First-principles data

compound & space group & theory & B_0 [GPa] \\
\hline
AlGaTe3 & Cc, No. 9 & r2SCAN & 26 \\
TiAgIn & P63/mmc & PBEsol & 112 \\
TiFeNiSi2 & I-4m2, No. 119 & PBEsol & 189 \\
RhPtZnSn & Pmmm, No. 47 & PET-MAD-S 1.6 (machine-learned potential) & 160 \\